{"compound": "ZnSn3O7", "space_group": "P-1, no. 2", "method": "HSE", "theoretical minimum direct band gap [eV]": 2.98, "theoretical band-gap energy (incl. SOC) [eV]": 2.94, "density [g/cc]": 6.78, "decomposition energy (negative if stable) [meV atom⁻¹]": 50}
{"compound": "CuMg2ScSe4", "space_group": "Cm", "method": "r²SCAN", "theoretical minimum direct band gap [eV]": 1.33, "theoretical band-gap energy (incl. SOC) [eV]": 1.31}